DFT results

crystal & symmetry & method & net magnetization [μB/atom] \\
\hline
CTiZr & Imma & GGA-PBEsol & 0.00 \\
HfO$_4$Sn & Cmmm & r2SCAN+U & 0.00 \\